DFT results

formula  space group  theory  result
CaMnF4  P4/nbm  r²SCAN+U  effective mass of holes in the a–b plane 12 m₀; c-axis hole effective mass 12 m₀
SnAl4O7  Pmn2_1, orthorhombic  r²SCAN  b-axis hole effective mass 2.1 m₀; c-axis hole effective mass 3.1 m₀; m_h* along a 10 m₀